Relaxed structures from a DFT study of Hf on Si's site near the interface of orthorhombic Hf0.5Zr0.5O2(100) on amorphous SiO2

They can include metastable forms and reference structures, such as a clean host or a free molecule. Learned potentials proposed many of the starting structures, and made any amorphous part.

A periodic cell (Hf26O174Si36Zr25), relaxed in r2SCAN:
261
Lattice="11.3069 0 0 0.0483 11.343 0 0 0 25.8547" pbc="T T T"
O 8.47 5.866 0.043
O 11.096 10.22 -0.002
O 2.695 5.938 0.129
O 9.535 7.984 0.061
O 6.691 1.033 0.16
O 4.518 7.831 0.194
O 9.248 1.862 0.312
O 7.02 8.746 0.32
O 2.377 10.77 0.278
O 0.109 6.653 0.358
O 4.789 4.14 0.474
Hf 0.938 4.864 0.83
Zr 2.385 1.823 0.927
Zr 9.012 4.087 0.967
Zr 11.256 8.54 1.14
Zr 4.51 5.944 1.2
Zr 6.81 10.687 1.287
Hf 10.437 0.575 1.423
Hf 5.842 2.773 1.371
Hf 3.574 9.522 1.378
Hf 8.136 7.394 1.451
O 1.881 8.402 1.749
O 8.769 10.694 1.715
O 4.212 1.53 1.78
O 10.834 3.669 1.836
O 6.436 6.227 1.876
O 7.644 3.3 2.443
O 1.984 3.424 2.398
O 0.917 1.074 2.456
O 5.32 10.11 2.498
O 8.789 5.615 2.616
O 9.891 7.907 2.573
O 6.475 1.016 2.742
O 3.281 5.593 2.689
O 4.121 7.958 2.749
O 11.029 10.206 2.659
O 0.689 6.119 2.944
O 7.459 8.674 3.012
O 2.989 10.719 3.025
O 9.764 1.578 3.109
O 5.279 3.868 3.102
Zr 0.242 2.853 3.611
Zr 2.355 7.292 3.618
Zr 4.642 0.561 3.686
Zr 6.978 5.093 3.667
Zr 9.261 9.686 3.719
Hf 7.941 1.814 4.025
Hf 3.409 4.07 4.021
Hf 10.266 6.295 4.007
Hf 5.634 8.577 4.034
Hf 1.204 10.897 3.998
O 3.435 1.973 4.449
O 10.302 4.228 4.502
O 5.805 6.526 4.511
O 1.23 8.797 4.467
O 8.064 11.093 4.522
O 0.476 1.292 5.037
O 7.28 3.557 5.086
O 2.729 5.818 5.129
O 9.546 8.096 5.064
O 5.03 10.351 5.066
O 1.654 3.558 5.226
O 8.451 5.825 5.236
O 6.137 1.301 5.313
O 3.94 8.081 5.32
O 10.708 10.387 5.258
O 4.648 4.247 5.73
O 0.163 6.524 5.705
O 6.938 8.818 5.713
O 2.438 11.075 5.716
O 9.139 2.01 5.764
Zr 2.289 1.807 6.3
Zr 9.09 4.09 6.308
Zr 4.555 6.346 6.316
Zr 0.064 8.628 6.273
Zr 6.842 10.899 6.306
Hf 10.349 0.639 6.621
Hf 8.115 7.423 6.605
Hf 3.634 9.687 6.635
Hf 5.845 2.892 6.677
Hf 1.347 5.14 6.661
O 6.419 6.232 7.122
O 1.911 8.552 7.122
O 4.129 1.732 7.176
O 10.94 3.976 7.158
O 8.673 10.831 7.165
O 0.813 1.134 7.606
O 9.889 7.959 7.644
O 7.618 3.442 7.737
O 3.129 5.658 7.711
O 5.402 10.238 7.683
O 11.029 10.224 7.822
O 1.984 3.397 7.937
O 8.773 5.699 7.854
O 4.263 7.991 7.894
O 6.527 1.169 7.966
O 0.742 6.272 8.341
O 7.513 8.56 8.341
O 9.759 1.757 8.423
O 5.229 3.959 8.423
O 3.055 10.83 8.38
Zr 6.939 5.234 8.932
Zr 2.496 7.444 8.898
Zr 9.208 9.748 8.897
Zr 4.748 0.651 8.977
Zr 0.169 2.904 8.964
Hf 1.206 10.851 9.146
Hf 10.206 6.44 9.191
Hf 5.698 8.721 9.307
Hf 7.928 1.947 9.36
Hf 3.412 4.059 9.361
O 1.205 8.794 9.64
O 5.694 6.624 9.691
O 10.297 4.375 9.815
O 3.523 1.985 9.978
O 8.264 11.291 9.953
O 0.624 1.236 10.119
O 9.61 8.177 10.24
O 2.727 5.848 10.272
O 5.14 10.478 10.281
O 7.299 3.723 10.428
O 8.412 6.001 10.416
O 10.707 10.407 10.36
O 6.182 1.476 10.627
O 1.606 3.571 10.634
O 3.896 8.221 10.554
O 7.029 8.973 10.948
O 4.659 4.316 11.05
O 11.322 6.574 11.014
O 9.17 2.228 11.145
O 2.26 10.861 11.124
Zr 0.155 8.697 11.45
Zr 2.195 1.571 11.526
Zr 9.043 4.308 11.512
Zr 4.464 6.424 11.467
Hf 10.027 0.445 11.674
Zr 6.761 10.985 11.689
Hf 1.246 5.306 11.867
Hf 8.255 7.59 11.853
Hf 5.912 3.072 12.122
O 6.399 6.412 12.163
O 1.853 8.254 12.281
Hf 3.385 9.537 12.3
O 10.888 4.032 12.493
O 0.297 1.515 12.609
O 8.495 11.131 12.585
O 3.02 5.841 12.856
O 9.919 8.217 12.885
O 11.014 10.364 12.935
O 3.51 1.026 12.962
O 8.794 5.842 13.012
O 6.115 1.297 13.145
O 5.196 10.413 13.099
O 7.462 3.844 13.233
O 4.632 7.785 13.188
O 1.912 3.309 13.287
Si 0.295 2.913 13.399
O 7.309 8.327 13.537
O 4.559 3.477 13.584
Si 6.121 7.28 13.58
Si 4.824 0.527 13.795
O 0.808 5.895 13.788
Si 10.375 9.318 14.015
Si 7.818 5.185 14.162
O 2.735 9.902 14.156
Si 2.285 6.164 14.346
Si 3.189 3.553 14.399
O 6.496 6.061 14.624
O 10.983 2.719 14.822
O 0.345 8.759 14.815
O 9.232 9.633 15.107
O 2.899 4.924 15.195
O 2.563 7.488 15.202
Si 1.914 8.979 15.183
O 4.799 0.682 15.417
O 2.933 2.386 15.486
O 8.686 4.985 15.501
O 0.384 0.309 15.875
Si 11.1 1.785 16.138
Si 4.169 1.856 16.381
O 9.572 7.359 16.393
O 9.571 1.597 16.607
O 5.174 3.14 16.554
Si 9.287 8.951 16.593
Si 9.463 5.776 16.701
O 1.838 9.627 16.685
O 10.874 5.03 16.949
Si 0.577 10.56 17.098
O 0.656 2.662 17.177
O 10.509 9.711 17.34
O 7.598 3.064 17.448
O 7.897 9.141 17.427
Si 6.121 3.575 17.801
O 3.71 1.425 17.877
Si 8.85 2.191 17.92
Si 11.25 3.85 18.015
O 8.733 5.577 18.114
O 6.189 5.163 18.161
O 0.734 0.149 18.415
O 9.933 3.135 18.687
O 8.32 0.93 18.757
Si 7.278 8.908 18.922
Si 7.439 5.804 19.021
O 5.593 2.748 19.085
O 0.954 4.403 19.106
O 5.688 9.099 19.153
Si 4.26 1.871 19.356
O 1.714 6.948 19.386
O 7.465 7.371 19.352
O 0.703 9.358 19.69
O 8.013 9.928 19.937
Si 0.431 10.926 19.894
O 3.306 9.008 19.993
Si 8.614 0.051 20.071
O 4.671 0.551 20.161
Si 1.294 5.573 20.156
Si 1.846 8.344 20.212
O 10.226 11.211 20.316
O 3.294 2.697 20.371
O 7.516 5.037 20.434
Si 4.817 8.875 20.514
O 1.252 0.293 21.038
O 2.592 5.111 21.005
O 5.079 4.408 21.195
O 0.095 5.861 21.175
O 8.03 0.895 21.296
O 5.046 7.486 21.347
Si 3.567 3.925 21.429
O 5.239 9.961 21.649
Si 4.74 0.155 21.731
Si 6.584 4.652 21.695
O 1.57 8.178 21.766
O 7.216 3.295 22.296
Si 7.261 1.696 22.433
O 3.349 0.282 22.499
Si 1.769 0.542 22.532
O 5.771 1.095 22.543
O 6.482 5.853 22.79
Hf 0.489 6.899 22.827
Si 5.344 7.015 22.877
O 3.458 3.557 23.014
O 1.44 2.036 23.084
O 1.155 10.872 23.626
O 1.599 5.513 23.675
O 4.047 6.485 23.685
O 10.054 6.759 23.729
O 8.091 1.413 23.8
O 5.925 8.248 23.793
Si 2.502 2.795 24.08
O 1.749 7.904 24.391
Si 2.598 6.549 24.459
O 3.298 1.706 24.978
Si 1.057 11.028 25.213
Si 7.879 1.884 25.299
Si 9.965 6.395 25.28
Si 5.639 8.731 25.29
O 1.789 3.482 25.444
O 10.494 4.703 25.467
O 7.35 3.375 25.662
O 5.106 10.202 25.739
O 0.56 1.157 25.78

A periodic cell (Hf26O174Si36Zr25, charge -1, net moment 1 μB), relaxed in r2SCAN:
261
Lattice="11.3069 0 0 0.0483 11.343 0 0 0 25.8547" pbc="T T T"
O 0.592 1.115 0.046
O 8.61 5.905 0.042
O 6.584 0.992 0.138
O 11.21 10.12 0.083
O 7.218 8.822 0.239
O 9.175 1.711 0.3
O 11.284 6.383 0.264
O 2.471 10.726 0.263
O 4.79 4.181 0.374
O 2.735 6.505 0.528
Hf 3.364 8.745 0.563
Zr 9.192 4.022 0.783
Hf 1.429 5.101 1.225
Zr 2.462 1.299 1.336
Hf 5.895 2.857 1.341
Zr 4.58 5.863 1.301
Zr 11.266 8.437 1.284
Zr 6.714 10.659 1.313
Hf 10.363 0.493 1.424
Hf 8.122 7.4 1.483
O 10.959 3.936 1.79
O 8.693 10.683 1.776
O 4.337 1.681 1.895
O 6.512 6.259 1.878
O 1.833 8.636 1.883
O 2.01 3.263 2.439
O 7.65 3.384 2.404
O 0.727 1.05 2.522
O 4.167 7.854 2.567
O 9.819 7.924 2.571
O 5.301 10.175 2.581
O 6.534 1.073 2.729
O 3.02 5.472 2.651
O 8.803 5.685 2.651
O 10.965 10.164 2.702
O 0.662 6.393 2.85
O 9.728 1.699 3.028
O 5.24 4.126 2.976
O 7.416 8.678 2.98
O 2.909 11.228 3.001
Zr 0.191 2.876 3.57
Zr 2.45 7.395 3.637
Zr 4.71 0.599 3.712
Zr 7.039 5.141 3.658
Zr 9.195 9.709 3.757
Hf 7.941 1.876 4.006
Hf 10.24 6.327 4.028
Hf 5.591 8.631 3.99
Hf 1.189 10.915 4.028
Hf 3.43 4.059 4.079
O 10.328 4.283 4.495
O 5.797 6.574 4.485
O 1.274 8.846 4.489
O 8.078 11.154 4.538
O 3.556 2.057 4.567
O 0.476 1.325 5.051
O 7.274 3.588 5.066
O 2.76 5.857 5.105
O 9.555 8.102 5.062
O 5.016 10.38 5.113
O 1.648 3.591 5.218
O 3.895 8.136 5.222
O 6.168 1.327 5.331
O 8.465 5.85 5.253
O 10.689 10.402 5.282
O 9.172 2.047 5.742
O 4.688 4.295 5.732
O 0.194 6.55 5.688
O 6.961 8.854 5.663
O 2.429 11.102 5.729
Zr 2.291 1.837 6.309
Zr 9.097 4.107 6.324
Zr 4.573 6.389 6.292
Zr 0.067 8.648 6.289
Zr 6.848 10.921 6.327
Hf 10.352 0.666 6.633
Hf 8.097 7.445 6.62
Hf 5.84 2.905 6.693
Hf 1.355 5.163 6.66
Hf 3.63 9.726 6.652
O 6.431 6.253 7.116
O 1.923 8.569 7.118
O 4.136 1.752 7.214
O 10.953 4.006 7.161
O 8.687 10.861 7.173
O 0.82 1.146 7.632
O 9.885 7.972 7.645
O 7.621 3.451 7.733
O 3.143 5.673 7.699
O 5.405 10.258 7.712
O 4.286 8.009 7.85
O 11.036 10.235 7.837
O 1.995 3.415 7.936
O 8.794 5.702 7.858
O 6.536 1.18 7.98
O 0.745 6.304 8.331
O 7.505 8.6 8.327
O 9.753 1.792 8.414
O 5.229 3.981 8.426
O 3.053 10.845 8.383
Zr 6.951 5.244 8.932
Zr 2.508 7.452 8.879
Zr 9.207 9.766 8.901
Zr 4.751 0.666 8.992
Zr 0.175 2.919 8.968
Hf 10.211 6.451 9.198
Hf 1.204 10.871 9.16
Hf 5.697 8.74 9.315
Hf 7.933 1.96 9.37
Hf 3.421 4.067 9.357
O 1.216 8.806 9.642
O 5.695 6.647 9.69
O 10.318 4.392 9.835
O 3.516 1.994 9.982
O 8.261 11.304 9.957
O 0.594 1.248 10.153
O 9.622 8.19 10.247
O 2.727 5.854 10.27
O 5.124 10.484 10.32
O 7.289 3.732 10.447
O 8.423 6.025 10.43
O 10.709 10.416 10.377
O 3.895 8.236 10.539
O 6.185 1.482 10.645
O 1.605 3.581 10.644
O 7.044 8.985 10.945
O 0.036 6.593 11.021
O 9.182 2.235 11.143
O 4.663 4.326 11.058
O 2.263 10.877 11.12
Zr 4.474 6.435 11.449
Zr 0.178 8.707 11.447
Zr 2.189 1.596 11.532
Zr 9.043 4.312 11.52
Hf 10.052 0.465 11.687
Zr 6.777 10.996 11.698
Hf 1.248 5.303 11.865
Hf 8.276 7.604 11.854
Hf 5.927 3.086 12.118
O 6.412 6.421 12.165
O 1.876 8.284 12.292
Hf 3.409 9.566 12.272
O 10.88 4.033 12.555
O 8.512 11.148 12.595
O 0.293 1.527 12.659
O 3.028 5.845 12.845
O 9.941 8.233 12.901
O 3.512 1.03 12.967
O 8.802 5.872 13.03
O 11.041 10.382 12.96
O 5.213 10.425 13.114
O 6.122 1.313 13.163
O 4.644 7.802 13.17
O 1.927 3.329 13.28
O 7.466 3.862 13.252
Si 0.315 2.923 13.445
O 7.317 8.351 13.538
O 4.574 3.482 13.599
Si 6.132 7.3 13.569
Si 4.826 0.54 13.796
O 0.821 5.912 13.794
Si 10.416 9.323 14.027
Si 7.823 5.208 14.164
O 2.768 9.923 14.154
Si 2.306 6.171 14.33
Si 3.197 3.568 14.389
O 6.507 6.092 14.632
O 0.388 8.764 14.831
O 11.133 2.714 14.921
O 2.912 4.936 15.193
O 2.612 7.489 15.184
Si 1.965 8.978 15.165
O 9.303 9.633 15.159
O 4.781 0.694 15.425
O 2.909 2.406 15.482
O 8.69 4.99 15.509
O 0.46 0.295 16.045
Si 11.17 1.776 16.233
Si 4.14 1.869 16.372
O 9.61 7.335 16.444
O 9.613 1.606 16.629
O 5.153 3.142 16.561
Si 9.353 8.932 16.632
Si 9.47 5.748 16.721
O 1.915 9.568 16.695
O 10.862 4.967 16.993
Si 0.676 10.477 17.191
O 0.667 2.62 17.349
O 7.581 3.035 17.435
O 7.948 9.167 17.437
O 10.598 9.632 17.42
Si 6.108 3.55 17.803
O 3.653 1.467 17.871
Si 8.831 2.166 17.922
Si 11.211 3.831 18.114
O 8.727 5.543 18.129
O 6.174 5.134 18.171
O 0.985 11.238 18.588
O 8.275 0.889 18.723
O 9.876 3.106 18.747
Si 7.223 8.906 18.877
Si 7.424 5.786 19.018
O 5.612 9.101 19.027
O 5.58 2.716 19.089
O 0.858 4.445 19.222
O 7.433 7.366 19.279
Si 4.223 1.871 19.351
O 3.236 8.363 19.829
Si 8.587 0.005 20.03
O 7.873 9.93 19.952
O 4.571 0.5 20.1
Si 0.461 10.903 20.083
O 10.191 11.075 20.178
O 0.995 6.835 20.284
Si 4.735 8.704 20.347
O 3.309 2.683 20.429
O 7.521 5.01 20.43
O 0.826 9.376 20.358
Si 1.066 5.245 20.604
Si 1.834 8.167 20.65
O 2.585 5.05 21.119
O 5.412 7.455 21.143
O 1.044 0.573 21.167
O 5.077 4.411 21.201
O 8.125 0.886 21.28
Si 3.601 3.884 21.518
O 4.781 9.828 21.53
Si 4.592 0.079 21.663
Si 6.596 4.586 21.687
O 0.042 4.651 21.691
O 2.254 8.275 22.186
O 7.132 3.176 22.253
O 5.792 0.845 22.427
Si 7.231 1.574 22.399
O 3.275 0.462 22.494
Si 1.692 0.726 22.628
Si 5.555 7.067 22.714
O 6.551 5.78 22.791
O 3.51 3.538 23.11
O 1.414 2.2 23.272
O 4.09 6.769 23.308
Si 2.589 7.392 23.496
Hf 0.115 4.883 23.645
O 1.554 6.205 23.591
O 6.226 8.264 23.624
O 10.136 6.426 23.686
O 1.135 10.98 23.674
O 8.01 1.31 23.791
Si 2.508 2.963 24.288
O 2.506 8.484 24.691
O 10.145 3.999 24.941
O 1.612 4.079 25.109
Si 9.896 6.679 25.22
Si 5.909 8.607 25.163
Si 7.81 1.808 25.288
Si 1.095 11.015 25.278
O 3.147 1.985 25.362
O 7.34 3.319 25.624
O 5.078 9.919 25.653
O 4.993 7.447 25.812
O 9.601 8.141 25.838

A periodic cell (Hf26O174Si36Zr25, charge +2), relaxed in r2SCAN:
261
Lattice="11.3069 0 0 0.0483 11.343 0 0 0 25.8547" pbc="T T T"
O 0.578 1.291 0.019
O 2.762 5.885 0.013
O 11.18 10.303 0.032
O 8.606 5.897 0.081
O 9.616 8.016 0.059
O 6.689 1.141 0.174
O 4.509 7.852 0.217
O 2.467 10.96 0.178
O 9.278 1.94 0.343
O 2.104 3.415 0.263
O 0.323 6.836 0.312
O 4.964 4.309 0.377
O 7.049 8.799 0.351
Zr 9.108 4.143 1.038
Hf 1.076 5.123 1.207
Zr 11.229 8.636 1.222
Zr 2.288 1.675 1.313
Hf 5.878 2.904 1.346
Zr 4.525 5.972 1.264
Zr 6.787 10.764 1.267
Hf 8.153 7.434 1.449
Hf 3.584 9.584 1.352
Hf 10.372 0.628 1.469
O 4.248 1.664 1.716
O 1.89 8.543 1.728
O 8.74 10.75 1.697
O 6.451 6.333 1.886
O 10.904 3.78 1.969
O 7.612 3.39 2.471
O 2.987 5.602 2.524
O 5.284 10.165 2.474
O 0.795 1.092 2.568
O 9.848 7.967 2.605
O 6.46 1.082 2.748
O 1.933 3.334 2.7
O 8.784 5.671 2.658
O 10.971 10.261 2.709
O 4.101 7.989 2.756
O 0.607 6.257 2.94
O 2.934 10.94 2.901
O 5.187 4.118 3.003
O 7.445 8.729 3.028
O 9.701 1.661 3.119
Zr 4.662 0.623 3.713
Zr 6.972 5.175 3.693
Zr 2.374 7.38 3.684
Zr 0.144 2.901 3.775
Zr 9.213 9.734 3.772
Hf 3.369 4.122 4.045
Hf 5.638 8.627 4.047
Hf 7.896 1.881 4.067
Hf 10.194 6.389 4.089
Hf 1.174 10.924 4.07
O 3.495 2.047 4.487
O 5.764 6.587 4.514
O 1.226 8.854 4.466
O 8.045 11.159 4.542
O 10.282 4.34 4.582
O 5.013 10.4 5.048
O 0.457 1.308 5.099
O 7.24 3.623 5.097
O 2.717 5.861 5.082
O 9.514 8.154 5.109
O 6.123 1.354 5.329
O 1.64 3.589 5.327
O 8.411 5.893 5.267
O 3.897 8.129 5.316
O 10.7 10.419 5.298
O 4.631 4.302 5.738
O 0.172 6.594 5.716
O 6.912 8.865 5.72
O 2.462 11.123 5.692
O 9.146 2.08 5.766
Zr 4.534 6.39 6.344
Zr 11.342 8.674 6.341
Zr 6.822 10.952 6.344
Zr 2.28 1.847 6.361
Zr 9.051 4.149 6.373
Hf 10.319 0.683 6.676
Hf 5.81 2.948 6.709
Hf 1.308 5.182 6.708
Hf 8.071 7.479 6.662
Hf 3.619 9.728 6.664
O 6.387 6.276 7.141
O 1.889 8.616 7.139
O 4.115 1.784 7.206
O 10.905 4.037 7.203
O 8.652 10.862 7.181
O 0.801 1.163 7.629
O 3.091 5.708 7.702
O 9.868 7.992 7.673
O 5.381 10.275 7.682
O 7.587 3.479 7.758
O 8.734 5.744 7.885
O 4.238 8.027 7.9
O 11 10.264 7.858
O 6.513 1.203 7.966
O 1.952 3.438 7.992
O 9.739 1.795 8.434
O 5.196 4.002 8.439
O 0.713 6.319 8.366
O 7.483 8.602 8.356
O 3.033 10.878 8.379
Zr 2.477 7.474 8.935
Zr 9.189 9.776 8.938
Zr 4.74 0.691 9.003
Zr 0.152 2.932 9.015
Zr 6.904 5.268 8.98
Hf 10.18 6.465 9.235
Hf 1.196 10.87 9.182
Hf 5.669 8.743 9.335
Hf 7.906 1.978 9.386
Hf 3.389 4.077 9.414
O 5.66 6.653 9.711
O 1.173 8.812 9.657
O 10.275 4.402 9.843
O 3.509 2.012 10.01
O 8.24 11.318 9.961
O 0.621 1.261 10.127
O 2.698 5.874 10.292
O 9.583 8.203 10.264
O 5.128 10.505 10.268
O 7.278 3.747 10.442
O 8.383 6.023 10.444
O 10.685 10.433 10.387
O 6.159 1.503 10.609
O 3.873 8.248 10.571
O 1.598 3.59 10.695
O 11.285 6.591 11.048
O 7.007 8.985 10.954
O 4.649 4.35 11.066
O 2.225 10.862 11.14
O 9.147 2.242 11.159
Zr 9.017 4.327 11.544
Zr 4.424 6.449 11.506
Zr 0.127 8.715 11.485
Zr 2.178 1.575 11.564
Hf 9.999 0.454 11.709
Zr 6.752 10.996 11.675
Hf 1.21 5.33 11.915
Hf 8.223 7.608 11.892
Hf 5.886 3.088 12.137
O 6.363 6.428 12.184
O 1.83 8.234 12.286
Hf 3.342 9.545 12.345
O 10.869 4.042 12.508
O 0.288 1.515 12.589
O 8.471 11.121 12.599
O 2.998 5.824 12.897
O 9.89 8.23 12.91
O 3.49 0.97 12.976
O 8.763 5.852 13.031
O 10.991 10.369 12.964
O 6.098 1.288 13.108
O 5.199 10.381 13.057
O 7.432 3.852 13.242
O 4.594 7.785 13.225
Si 0.238 2.896 13.412
O 1.862 3.262 13.39
O 4.516 3.455 13.577
Si 6.088 7.284 13.612
O 7.276 8.332 13.567
Si 4.834 0.485 13.762
O 0.789 5.875 13.839
Si 10.346 9.325 14.049
Si 7.789 5.188 14.18
O 2.708 9.875 14.193
Si 3.177 3.517 14.45
Si 2.27 6.135 14.399
O 6.468 6.059 14.647
O 10.755 2.592 14.735
O 0.316 8.739 14.83
O 9.195 9.652 15.129
O 2.888 4.891 15.242
O 2.535 7.466 15.248
Si 1.878 8.957 15.223
O 4.873 0.582 15.374
O 3.033 2.333 15.53
O 8.677 4.972 15.499
O 0.363 0.221 15.788
Si 11.058 1.688 16.049
Si 4.285 1.745 16.353
O 9.531 7.369 16.365
O 5.312 3 16.579
Si 9.213 8.949 16.608
O 9.616 1.419 16.691
Si 9.495 5.78 16.657
O 1.787 9.614 16.718
O 0.697 2.653 16.927
O 10.929 5.055 16.857
Si 0.509 10.547 17.088
O 7.802 9.111 17.432
O 10.445 9.694 17.371
O 7.777 2.991 17.473
O 3.869 1.185 17.816
Si 6.277 3.394 17.824
Si 0.069 3.829 17.836
Si 9.009 2.121 18.001
O 8.816 5.572 18.091
O 6.275 4.966 18.242
O 0.571 0.272 18.338
O 10.129 3.119 18.632
O 1.197 4.334 18.847
Si 7.19 8.85 18.937
O 8.507 0.946 18.966
Si 7.522 5.724 18.999
O 5.832 2.424 19.052
Si 4.406 1.69 19.26
O 1.544 6.92 19.324
O 7.343 7.288 19.273
O 5.618 9.087 19.345
O 1.066 9.526 19.425
Si 0.506 10.975 19.824
O 8.029 9.826 19.914
O 3.452 2.778 19.988
Si 1.452 5.436 19.973
Si 1.689 8.278 20.195
Si 8.77 11.232 20.155
O 4.577 0.462 20.269
O 7.811 5.018 20.424
O 10.325 10.944 20.405
O 3.243 8.614 20.457
O 2.887 5.195 20.716
Si 4.813 8.756 20.73
O 1.329 0.371 20.967
Si 3.844 3.951 21.03
O 5.363 4.411 20.961
O 0.36 5.37 21.154
O 8.134 0.592 21.468
O 5.305 7.391 21.467
O 0.782 8.162 21.523
Si 6.833 4.545 21.607
Si 4.69 0.138 21.849
O 5.057 9.905 21.866
O 7.359 3.122 22.131
Si 7.341 1.549 22.448
Si 1.736 0.71 22.473
O 3.322 0.491 22.636
O 5.825 1.015 22.589
O 3.646 3.4 22.555
Hf 0.478 6.63 22.658
O 6.729 5.656 22.797
O 1.33 2.261 22.852
Si 5.589 6.799 22.937
Si 2.333 3.358 23.464
O 1.825 4.907 23.637
O 1.089 11.127 23.623
O 4.296 6.1 23.652
O 10.19 6.635 23.751
O 1.968 7.392 23.79
O 8.139 1.417 23.858
O 6.04 8.033 23.909
Si 2.817 6.156 24.287
O 2.834 2.855 24.998
Si 1.057 11.202 25.222
Si 7.91 1.966 25.321
Si 10.129 6.436 25.346
Si 5.678 8.697 25.316
O 7.431 3.467 25.676
O 10.701 4.813 25.66
O 5.132 10.198 25.677
